Relaxed structures from a DFT study of Ir on Si's site at the Lomer edge dislocation in Si (Fd-3m)

They can include metastable forms and reference structures, such as a clean host or a free molecule. Learned potentials proposed many of the starting structures, and made any amorphous part.

The defect in the dipole's cell (IrSi559, net moment 1 μB), relaxed in r2SCAN:
560
Lattice="19.118 -19.3038 -1.9265 19.1181 19.3038 1.9234 0 0 15.3992" pbc="T T T"
Si 19.201 -17.251 -0.001
Si 21.218 -15.868 -0.002
Si 17.391 -15.845 -0.003
Si 15.897 -11.682 -0.003
Si 19.631 -11.741 -0.002
Si 23.473 -11.734 -0.002
Si 12.108 -11.557 -0.015
Si 25.453 -10.369 -0.002
Si 10.193 -10.277 0
Si 14.051 -10.3 0.008
Si 17.787 -10.318 -0.001
Si 21.556 -10.346 -0.002
Si 8.276 -6.468 -0.001
Si 12.12 -6.466 -0.001
Si 15.831 -6.308 0
Si 19.537 -6.195 -0.002
Si 23.4 -6.168 -0.003
Si 27.35 -6.036 -0.002
Si 31.272 -6.034 -0.002
Si 10.198 -5.235 0
Si 6.492 -5.02 0
Si 13.905 -5.018 0
Si 17.586 -4.815 -0.001
Si 21.401 -4.805 -0.002
Si 25.291 -4.739 -0.003
Si 33.333 -4.738 -0.002
Si 29.311 -4.571 -0.002
Si 9.009 -1.243 -0.001
Si 11.392 -1.241 0
Si 5.415 -0.765 0
Si 14.986 -0.763 -0.001
Si 1.544 -0.71 0.001
Si 18.849 -0.713 -0.001
Si 22.714 -0.677 -0.002
Si 35.906 -0.668 -0.003
Si 26.655 -0.537 0.005
Si 31.96 -0.532 0.005
Si 18.852 -18.595 1.924
Si 17.577 -14.493 1.923
Si 21.395 -14.498 1.923
Si 19.53 -13.108 1.923
Si 23.398 -13.136 1.923
Si 15.829 -12.987 1.924
Si 10.196 -9 1.925
Si 14.05 -9.008 1.925
Si 17.787 -8.983 1.924
Si 21.557 -8.956 1.923
Si 25.452 -8.934 1.923
Si 29.312 -8.925 1.923
Si 8.262 -7.741 1.925
Si 12.13 -7.74 1.925
Si 15.898 -7.622 1.924
Si 19.634 -7.562 1.923
Si 23.475 -7.569 1.922
Si 27.379 -7.482 1.923
Si 10.2 -3.989 1.925
Si 6.588 -3.719 1.925
Si 13.813 -3.717 1.925
Si 17.396 -3.459 1.923
Si 21.218 -3.437 1.923
Si 25.161 -3.343 1.921
Si 33.461 -3.34 1.922
Si 29.308 -3.109 1.923
Si 8.51 -2.476 1.925
Si 11.889 -2.475 1.925
Si 4.988 -2.098 1.925
Si 15.413 -2.096 1.924
Si 19.207 -2.055 1.924
Si 23.061 -2.025 1.923
Si 35.569 -2.021 1.922
Si 27.056 -1.897 1.921
Si 31.564 -1.894 1.921
Si 7.945 1.896 1.925
Si 12.452 1.897 1.925
Si 3.942 2.021 1.925
Si 16.446 2.025 1.925
Si 20.298 2.053 1.924
Si 24.09 2.092 1.922
Si 34.524 2.095 1.92
Si 27.61 2.484 1.945
Si 31.005 2.484 1.944
Si 10.2 3.112 1.925
Si 6.049 3.342 1.925
Si 14.346 3.345 1.925
Si 18.289 3.437 1.925
Si 22.109 3.457 1.923
Si 25.685 3.719 1.918
Si 32.929 3.722 1.917
Si 8.26 7.484 1.925
Si 12.13 7.485 1.925
Si 16.033 7.572 1.925
Si 19.874 7.564 1.925
Si 23.607 7.621 1.921
Si 27.398 7.744 1.91
Si 10.196 8.928 1.925
Si 14.056 8.937 1.925
Si 17.951 8.959 1.925
Si 21.719 8.986 1.924
Si 25.455 9.001 1.933
Si 23.684 12.993 1.924
Si 16.108 13.139 1.924
Si 19.976 13.11 1.924
Si 18.111 14.498 1.924
Si 21.929 14.486 1.924
Si 29.307 4.011 1.95
Si 19.201 -17.252 3.849
Si 21.218 -15.868 3.848
Si 19.631 -11.741 3.848
Si 23.474 -11.734 3.848
Si 25.453 -10.369 3.848
Si 10.193 -10.277 3.849
Si 14.051 -10.3 3.842
Si 17.787 -10.318 3.849
Si 21.556 -10.347 3.847
Si 15.831 -6.308 3.849
Si 19.537 -6.196 3.848
Si 23.4 -6.168 3.847
Si 27.35 -6.037 3.848
Si 31.272 -6.034 3.848
Si 10.198 -5.235 3.85
Si 6.492 -5.02 3.85
Si 13.905 -5.018 3.85
Si 17.586 -4.815 3.848
Si 21.401 -4.806 3.848
Si 25.292 -4.739 3.847
Si 33.333 -4.737 3.848
Si 29.311 -4.571 3.848
Si 9.01 -1.243 3.85
Si 14.986 -0.763 3.849
Si 18.849 -0.714 3.849
Si 22.715 -0.677 3.848
Si 35.906 -0.668 3.847
Si 26.65 -0.555 3.848
Si 31.966 -0.549 3.848
Si 7.55 0.545 3.85
Si 12.85 0.549 3.85
Si 16.79 0.675 3.849
Si 20.655 0.712 3.849
Si 24.518 0.764 3.849
Si 34.098 0.765 3.847
Si 28.115 1.228 3.847
Si 30.498 1.231 3.848
Si 10.198 4.574 3.85
Si 6.173 4.74 3.849
Si 18.11 4.806 3.85
Si 21.924 4.808 3.85
Si 25.591 5 3.848
Si 33.027 5.003 3.847
Si 8.236 6.037 3.849
Si 12.159 6.039 3.85
Si 19.974 6.197 3.85
Si 23.671 6.316 3.849
Si 27.379 6.461 3.848
Si 31.242 6.466 3.846
Si 17.952 10.35 3.85
Si 21.722 10.321 3.849
Si 25.46 10.294 3.849
Si 14.055 10.372 3.85
Si 16.034 11.737 3.85
Si 19.876 11.742 3.849
Si 23.613 11.68 3.848
Si 12.13 11.823 3.849
Si 22.121 15.843 3.849
Si 18.292 15.868 3.849
Si 20.31 17.249 3.849
Si 17.391 -15.845 3.85
Si 15.898 -11.682 3.851
Si 12.108 -11.557 3.862
Si 8.276 -6.468 3.851
Si 12.12 -6.466 3.85
Si 11.392 -1.241 3.851
Si 5.415 -0.766 3.851
Si 1.544 -0.711 3.85
Si 3.607 0.667 3.85
Si 14.219 4.742 3.85
Ir 29.312 5.272 3.85
Si 16.11 6.171 3.85
Si 29.304 4.01 5.75
Si 18.852 -18.595 5.775
Si 17.584 -14.487 5.774
Si 21.399 -14.497 5.773
Si 19.536 -13.108 5.774
Si 23.401 -13.136 5.773
Si 15.831 -12.994 5.776
Si 10.196 -9.004 5.779
Si 14.046 -9.014 5.773
Si 17.787 -8.983 5.774
Si 21.557 -8.956 5.773
Si 25.452 -8.934 5.773
Si 29.312 -8.925 5.773
Si 8.262 -7.743 5.776
Si 12.129 -7.742 5.775
Si 15.895 -7.627 5.77
Si 19.634 -7.562 5.773
Si 23.475 -7.569 5.772
Si 27.379 -7.482 5.773
Si 10.2 -3.99 5.776
Si 6.588 -3.72 5.775
Si 13.813 -3.717 5.775
Si 17.396 -3.459 5.773
Si 21.218 -3.437 5.773
Si 25.161 -3.343 5.773
Si 33.461 -3.34 5.774
Si 29.308 -3.109 5.773
Si 8.51 -2.476 5.774
Si 11.889 -2.476 5.775
Si 4.989 -2.099 5.775
Si 15.413 -2.096 5.774
Si 19.207 -2.055 5.774
Si 23.061 -2.025 5.773
Si 35.568 -2.021 5.773
Si 27.057 -1.896 5.774
Si 31.564 -1.894 5.774
Si 7.945 1.896 5.775
Si 12.452 1.897 5.775
Si 3.942 2.021 5.775
Si 16.446 2.025 5.774
Si 20.297 2.053 5.774
Si 24.09 2.093 5.776
Si 34.523 2.095 5.774
Si 27.608 2.482 5.751
Si 31.004 2.485 5.751
Si 10.2 3.112 5.775
Si 6.049 3.342 5.774
Si 14.346 3.345 5.775
Si 18.289 3.437 5.775
Si 22.108 3.457 5.777
Si 25.685 3.72 5.779
Si 32.928 3.722 5.778
Si 8.26 7.483 5.774
Si 12.13 7.485 5.775
Si 16.034 7.572 5.775
Si 19.875 7.563 5.775
Si 23.608 7.621 5.776
Si 27.398 7.744 5.785
Si 10.196 8.928 5.774
Si 14.056 8.936 5.775
Si 17.952 8.958 5.774
Si 21.719 8.986 5.774
Si 25.455 9.002 5.766
Si 23.684 12.993 5.773
Si 16.108 13.139 5.775
Si 19.976 13.109 5.774
Si 18.111 14.498 5.774
Si 21.929 14.486 5.774
Si 19.203 -17.251 7.699
Si 21.22 -15.868 7.698
Si 17.394 -15.843 7.699
Si 15.898 -11.679 7.7
Si 19.634 -11.74 7.698
Si 23.475 -11.734 7.698
Si 12.126 -11.554 7.702
Si 25.454 -10.368 7.698
Si 10.193 -10.292 7.698
Si 14.053 -10.295 7.7
Si 17.788 -10.319 7.699
Si 21.558 -10.346 7.698
Si 8.276 -6.47 7.702
Si 12.121 -6.469 7.701
Si 15.83 -6.311 7.697
Si 19.537 -6.196 7.698
Si 23.4 -6.168 7.698
Si 27.35 -6.036 7.698
Si 31.272 -6.034 7.698
Si 10.198 -5.237 7.7
Si 6.492 -5.022 7.7
Si 13.905 -5.02 7.699
Si 17.585 -4.817 7.696
Si 21.401 -4.805 7.698
Si 25.291 -4.739 7.698
Si 33.333 -4.738 7.698
Si 29.311 -4.571 7.698
Si 9.009 -1.244 7.7
Si 11.392 -1.241 7.7
Si 5.415 -0.766 7.7
Si 14.986 -0.764 7.699
Si 1.544 -0.711 7.701
Si 18.849 -0.714 7.699
Si 22.714 -0.677 7.698
Si 35.906 -0.668 7.698
Si 26.655 -0.537 7.691
Si 31.96 -0.532 7.691
Si 7.55 0.545 7.7
Si 12.85 0.548 7.7
Si 3.607 0.667 7.7
Si 16.789 0.676 7.699
Si 20.654 0.712 7.7
Si 24.516 0.764 7.7
Si 34.099 0.766 7.699
Si 28.114 1.259 7.691
Si 30.498 1.262 7.69
Si 10.197 4.574 7.699
Si 6.175 4.74 7.699
Si 14.217 4.742 7.7
Si 18.105 4.807 7.7
Si 21.916 4.814 7.701
Si 25.597 5.022 7.701
Si 33.021 5.024 7.701
Si 29.309 5.25 7.699
Si 8.237 6.037 7.699
Si 12.158 6.039 7.7
Si 16.107 6.171 7.7
Si 19.967 6.198 7.7
Si 23.669 6.308 7.7
Si 27.381 6.468 7.704
Si 31.236 6.469 7.703
Si 17.952 10.349 7.7
Si 21.722 10.321 7.699
Si 25.465 10.287 7.697
Si 14.055 10.372 7.7
Si 16.034 11.737 7.699
Si 19.877 11.742 7.699
Si 23.616 11.675 7.694
Si 12.13 11.823 7.699
Si 22.12 15.843 7.699
Si 18.292 15.868 7.699
Si 20.31 17.249 7.699
Si 18.852 -18.595 9.623
Si 17.584 -14.486 9.623
Si 21.4 -14.497 9.623
Si 19.536 -13.107 9.623
Si 23.401 -13.136 9.622
Si 15.83 -12.993 9.624
Si 10.196 -9.011 9.624
Si 14.053 -9.008 9.624
Si 17.788 -8.983 9.624
Si 21.558 -8.955 9.623
Si 25.453 -8.933 9.623
Si 29.312 -8.925 9.623
Si 8.263 -7.747 9.625
Si 12.129 -7.746 9.624
Si 15.898 -7.622 9.624
Si 19.635 -7.562 9.623
Si 23.477 -7.568 9.623
Si 27.379 -7.481 9.623
Si 10.2 -3.991 9.625
Si 6.587 -3.72 9.624
Si 13.814 -3.718 9.624
Si 17.394 -3.462 9.623
Si 21.218 -3.437 9.623
Si 25.163 -3.337 9.619
Si 33.458 -3.334 9.62
Si 29.308 -3.105 9.621
Si 8.51 -2.477 9.624
Si 11.889 -2.477 9.625
Si 4.988 -2.099 9.625
Si 15.413 -2.097 9.623
Si 19.206 -2.057 9.624
Si 23.061 -2.025 9.623
Si 35.568 -2.02 9.622
Si 27.06 -1.887 9.62
Si 31.56 -1.885 9.62
Si 7.945 1.895 9.624
Si 12.451 1.896 9.624
Si 3.943 2.021 9.625
Si 16.445 2.025 9.624
Si 20.296 2.054 9.624
Si 24.088 2.097 9.624
Si 34.525 2.1 9.622
Si 27.614 2.484 9.621
Si 31.001 2.484 9.621
Si 10.2 3.111 9.624
Si 6.049 3.342 9.624
Si 14.345 3.345 9.625
Si 18.287 3.438 9.625
Si 22.106 3.459 9.625
Si 25.687 3.719 9.624
Si 32.927 3.721 9.624
Si 29.308 3.991 9.626
Si 8.261 7.484 9.624
Si 12.13 7.485 9.625
Si 16.032 7.572 9.625
Si 19.871 7.565 9.625
Si 23.607 7.623 9.624
Si 27.378 7.749 9.626
Si 10.196 8.928 9.625
Si 14.055 8.937 9.625
Si 17.949 8.96 9.625
Si 21.717 8.985 9.624
Si 25.452 9.008 9.624
Si 23.686 12.99 9.621
Si 16.108 13.139 9.625
Si 19.975 13.109 9.624
Si 18.111 14.498 9.624
Si 21.93 14.484 9.622
Si 19.203 -17.251 11.548
Si 21.22 -15.867 11.547
Si 17.394 -15.844 11.547
Si 15.898 -11.679 11.548
Si 19.633 -11.74 11.548
Si 23.475 -11.734 11.547
Si 12.127 -11.553 11.545
Si 25.454 -10.368 11.547
Si 14.053 -10.294 11.549
Si 17.788 -10.319 11.548
Si 21.558 -10.346 11.547
Si 8.275 -6.47 11.548
Si 12.121 -6.468 11.547
Si 19.537 -6.196 11.548
Si 23.402 -6.164 11.547
Si 27.351 -6.034 11.547
Si 31.271 -6.032 11.548
Si 10.198 -5.237 11.55
Si 6.492 -5.022 11.549
Si 13.905 -5.02 11.549
Si 17.585 -4.817 11.55
Si 21.401 -4.805 11.548
Si 25.295 -4.733 11.547
Si 33.33 -4.731 11.548
Si 29.311 -4.567 11.548
Si 9.009 -1.244 11.549
Si 11.392 -1.241 11.55
Si 5.415 -0.766 11.55
Si 14.986 -0.764 11.548
Si 1.544 -0.712 11.549
Si 18.849 -0.714 11.548
Si 22.715 -0.675 11.548
Si 35.905 -0.667 11.547
Si 26.656 -0.543 11.548
Si 31.96 -0.539 11.548
Si 7.551 0.545 11.549
Si 12.85 0.548 11.549
Si 3.607 0.667 11.55
Si 16.789 0.675 11.549
Si 20.655 0.712 11.548
Si 24.518 0.766 11.548
Si 34.097 0.767 11.547
Si 28.114 1.247 11.547
Si 30.499 1.249 11.547
Si 10.197 4.574 11.549
Si 6.175 4.74 11.549
Si 14.216 4.742 11.55
Si 18.104 4.807 11.549
Si 21.916 4.816 11.549
Si 25.599 5.023 11.548
Si 33.019 5.025 11.547
Si 29.31 5.246 11.549
Si 8.237 6.037 11.549
Si 12.158 6.039 11.55
Si 16.107 6.171 11.55
Si 19.967 6.198 11.549
Si 23.67 6.309 11.548
Si 27.385 6.47 11.547
Si 31.234 6.471 11.547
Si 21.721 10.321 11.548
Si 25.457 10.294 11.549
Si 14.054 10.372 11.55
Si 19.876 11.742 11.549
Si 23.612 11.681 11.548
Si 12.13 11.824 11.55
Si 22.122 15.839 11.549
Si 18.292 15.868 11.549
Si 20.311 17.247 11.548
Si 10.193 -10.292 11.55
Si 15.829 -6.311 11.551
Si 17.95 10.351 11.55
Si 16.033 11.738 11.551
Si 18.852 -18.594 13.473
Si 17.584 -14.488 13.472
Si 21.4 -14.497 13.473
Si 19.536 -13.108 13.472
Si 23.401 -13.136 13.472
Si 15.831 -12.994 13.471
Si 10.196 -9.003 13.47
Si 14.046 -9.014 13.476
Si 17.787 -8.983 13.473
Si 21.557 -8.955 13.472
Si 25.452 -8.933 13.472
Si 29.312 -8.925 13.472
Si 8.262 -7.743 13.474
Si 12.13 -7.742 13.473
Si 15.895 -7.627 13.478
Si 19.634 -7.562 13.473
Si 23.476 -7.568 13.471
Si 27.379 -7.481 13.472
Si 10.2 -3.99 13.474
Si 6.587 -3.72 13.474
Si 13.813 -3.717 13.474
Si 17.396 -3.459 13.473
Si 21.218 -3.436 13.472
Si 25.164 -3.337 13.475
Si 33.458 -3.334 13.476
Si 29.308 -3.105 13.474
Si 8.51 -2.476 13.474
Si 11.889 -2.476 13.475
Si 4.988 -2.098 13.475
Si 15.413 -2.096 13.473
Si 19.207 -2.055 13.473
Si 23.061 -2.025 13.472
Si 35.568 -2.02 13.472
Si 27.061 -1.887 13.475
Si 31.56 -1.885 13.475
Si 7.945 1.895 13.474
Si 12.451 1.896 13.474
Si 3.943 2.021 13.474
Si 16.445 2.025 13.474
Si 20.296 2.054 13.473
Si 24.088 2.097 13.473
Si 34.525 2.099 13.471
Si 27.614 2.483 13.474
Si 31.001 2.484 13.474
Si 10.2 3.111 13.474
Si 6.049 3.342 13.474
Si 14.345 3.345 13.475
Si 18.287 3.437 13.474
Si 22.106 3.459 13.473
Si 25.687 3.719 13.471
Si 32.927 3.721 13.47
Si 29.307 3.99 13.472
Si 8.261 7.484 13.474
Si 12.13 7.485 13.474
Si 16.032 7.572 13.475
Si 19.871 7.565 13.474
Si 23.606 7.623 13.472
Si 27.378 7.749 13.468
Si 10.196 8.928 13.474
Si 14.055 8.937 13.474
Si 17.949 8.959 13.475
Si 21.717 8.985 13.473
Si 25.452 9.008 13.474
Si 23.685 12.99 13.475
Si 16.106 13.143 13.475
Si 19.975 13.109 13.474
Si 18.111 14.498 13.474
Si 21.93 14.484 13.475
Si 7.551 0.545 15.399
Si 12.85 0.549 15.399
Si 3.607 0.668 15.4
Si 16.789 0.676 15.399
Si 20.655 0.713 15.398
Si 24.516 0.764 15.396
Si 34.099 0.766 15.395
Si 28.114 1.26 15.405
Si 30.498 1.262 15.405
Si 10.198 4.573 15.399
Si 6.175 4.74 15.399
Si 14.217 4.742 15.4
Si 18.105 4.806 15.399
Si 21.916 4.814 15.398
Si 25.597 5.022 15.394
Si 33.022 5.024 15.394
Si 29.31 5.25 15.4
Si 8.237 6.037 15.399
Si 12.158 6.039 15.399
Si 16.107 6.171 15.4
Si 19.967 6.198 15.399
Si 23.669 6.308 15.396
Si 27.382 6.468 15.391
Si 31.237 6.469 15.39
Si 17.952 10.35 15.399
Si 21.722 10.321 15.398
Si 25.465 10.287 15.401
Si 14.055 10.372 15.399
Si 16.033 11.738 15.399
Si 19.877 11.742 15.399
Si 23.616 11.675 15.402
Si 12.13 11.824 15.399
Si 22.12 15.843 15.399
Si 18.292 15.868 15.399
Si 20.31 17.25 15.398
